DFT results

r2SCAN+rVV10 run on clean Ge(001)-2×1, neutral Te atom on Ge's site, 1.28 nm² cell (remark: this method missed its lab check; includes a rearrangement of the surface; may include the trapping of the dopant's carrier) finished: ΔE(9→top), negative when favorable = -3.27 eV